{"formula": "rhombohedral LaLuB₆C₆", "sg": "R3m, no. 160", "xc": "PW91", "remark": "doubtful: it includes the strain energy of another functional's geometry", "formation energy from the elements [eV/atom]": -0.09}
{"formula": "orthorhombic CdBeSSe", "sg": "Pmm2, no. 25", "xc": "PET-MAD-S 1.6 (machine-learned potential)", "formation energy from the elements [eV/atom]": -0.87}
{"formula": "tetragonal LiCr₂InF₈", "sg": "I422, no. 97", "case": "FM ordering", "xc": "revPBE", "remark": "doubtful: it includes the strain energy of another functional's geometry", "formation energy from the elements [eV/atom]": -2.30}
{"formula": "hexagonal Nb₂TaMoP₄", "sg": "P6̄m2, no. 187", "xc": "r²SCAN+rVV10", "remark": "doubtful: it includes the strain energy of another functional's geometry", "formation energy from the elements [eV/atom]": -0.96}
{"formula": "BiTaO4", "sg": "C2/c", "xc": "PBEsol", "formation energy from the elements [eV/atom]": -2.30}
{"formula": "rhombohedral ScAlO₃", "sg": "R32, no. 155", "xc": "revPBE", "remark": "doubtful: it includes the strain energy of another functional's geometry", "formation energy from the elements [eV/atom]": -3.08}
{"formula": "tetragonal AgInHf₂O₆", "sg": "P4/mmm, no. 123", "xc": "LDA", "remark": "doubtful: it includes the strain energy of another functional's geometry", "formation energy from the elements [eV/atom]": -2.43}
{"formula": "orthorhombic VS₂", "sg": "Pbcn, no. 60", "xc": "LDA", "remark": "doubtful: it includes the strain energy of another functional's geometry", "formation energy from the elements [eV/atom]": -1.02}
{"formula": "tetragonal WMoSi₄", "sg": "I4₁/amd, no. 141", "xc": "PBE", "remark": "doubtful: it includes the strain energy of another functional's geometry", "formation energy from the elements [eV/atom]": -0.41}
{"formula": "rhombohedral ScGaO₃", "sg": "R3̄, no. 148", "case": "ordered R3̄ structure with 38% unlike-atom pairs", "xc": "PBEsol", "formation energy from the elements [eV/atom]": -2.76}
{"formula": "monoclinic ZrSnS₄", "sg": "P2/m, no. 10", "xc": "SCAN", "remark": "doubtful: it includes the strain energy of another functional's geometry", "formation energy from the elements [eV/atom]": -1.06}
{"formula": "NbWS2Se2", "sg": "P3m1", "xc": "PBE+D3(BJ)", "formation energy from the elements [eV/atom]": -0.88}